DFT results

Formula & Symmetry & System & Functional & Remark & Result & lab value \\
\hline
GaInCuAuTe$_2$Se$_2$ & P1 & - & PET-OMat-S (machine-learned potential) & - & formation energy -0.32 eV per atom & - \\
Mg$_2$STe & R3m & +1.5% shear strain between [1-100] and [0001] & r2SCAN meta-GGA & - & ε(0) 7.2 & - \\
Sn$_3$Ge$_2$Si & I-4m2 & - & rev-vdW-DF2 & - & Hill-averaged shear modulus G$_H$ 29.31 GPa; modulus of elasticity (Hill average) 72.35 GPa; elastic constant C$_{11}$ 87.93 GPa; elastic constant C$_{12}$ 17.67 GPa; elastic constant C$_{13}$ 30.70 GPa; elastic constant C$_{33}$ 74.10 GPa & - \\
V$_3$S$_2$ & I4/mmm & - & optB86b-vdW & - & electronic DOS in a window of about ±0.2 eV centered on the Fermi energy 0.698 states/eV per atom & - \\
Nb$_2$LiKO$_6$ & R3m & - & DFT (PBEsol) & - & atomic volume 12.6 Å³/atom & - \\
Ir$_3$Si & I4/mcm & - & r2SCAN meta-GGA & - & formation energy -0.39 eV per atom & formation enthalpy = -36.7 kcal/mol, or -0.398 eV/atom (298 K) \\
ZrBi$_2$BaO$_6$ & R-3 & at 3 GPa & DFT (PBEsol) & - & ε(0) 46.9 & - \\
Ru$_4$Sr$_2$Ge$_2$AsP & Amm2 & - & MACE-MPA-0 (machine-learned potential) & - & compression modulus 68 GPa & - \\
Al$_2$Co$_2$Ti & I4/mmm & - & MACE-MPA-0 (machine-learned potential) & doubtful: it relaxed to a cell whose proportions differ from the given one's by over 8% & lowest ω$_{opt}$(Γ) (< 0 if imaginary) 166.6 1/cm & - \\
W$_2$VNb & Cmmm & - & DFT (PBEsol) & - & atomic volume 15.4 Å³/atom & - \\
Al$_2$GaN$_3$ & P-3m1 & +1% uniaxial strain along [11-20] & r2SCAN meta-GGA & - & mean transverse strain ε$_{trans}$ -0.170 % & - \\
AuHf$_4$SiC$_2$ & P-6m2 & - & r2SCAN meta-GGA & - & atomic volume 15.9 Å³/atom & - \\
NiCoTa & Imma & - & HSE06 hybrid DFT & - & atomic volume 12.4 Å³/atom & - \\
AcMgGeBr & R-3m & at 1.5 GPa & r2SCAN+D3(BJ) & - & lowest ω$_{opt}$(Γ) (< 0 if imaginary) 40.39 1/cm & - \\
ZnCu$_2$Hf & Fm-3m & - & DFT (PBEsol) & - & atomic volume 14.1 Å³/atom & - \\
Ga$_2$Zn$_2$Ba$_2$Sr & R-3m & - & r2SCAN meta-GGA & - & atomic volume 34.0 Å³/atom & - \\
Pd$_4$Zr$_3$As$_4$ & I-42m & - & r2SCAN meta-GGA & - & conduction-band effective mass 0.43 m₀ & - \\
SnCdNaCsS$_4$ & I-4 & - & SCAN & - & harmonic mean of the directional hole effective masses 1.108 m₀ & - \\
Nb6WAl & Cmmm & - & PET-MAD-S 1.6 (machine-learned potential) & without LO-TO splitting & top zone-centre optical mode 319 1/cm & - \\
GaCoHfMg & F-43m & - & r2SCAN-L & - & atomic volume 15.7 Å³/atom & - \\
MnCr$_2$Ta & F-43m & - & r2SCAN meta-GGA & - & electronic DOS in a window of about ±0.2 eV centered on the Fermi energy 0.504 states/eV per atom; average v$_F$ 2.599 10⁵ m/s & - \\
Mo2Co3Ni & P-6m2 & - & DFT-LDA & - & magnetic moment per atom 0.30 Bohr magnetons per atom & - \\
GaCuRhCa$_2$ & Imm2 & at 2 GPa & LDA (VWN) & - & electronic DOS in a window of about ±0.2 eV centered on the Fermi energy 0.506 states/eV per atom & - \\
Pt$_{10}$RhIr & I4/mmm & +1.5% biaxial strain in the (001) plane & HSE06 hybrid DFT & - & calculated electronic band gap 0.00 eV & - \\